Calculated properties

Task: estimate the r2SCAN+rVV10, quasi-harmonic to first order result for InSiS3 (P-31m).
Answer: coefficient of linear thermal expansion parallel to c at 300 K from DFT with the r2SCAN functional 16.9 ppm/°C

Q: What does r2SCAN, quasi-harmonic to first order give for ScAlGe (Cmcm)?
A: The coefficient of linear thermal expansion parallel to c at 300 K from DFT with the r2SCAN functional is 12.2 ppm/°C.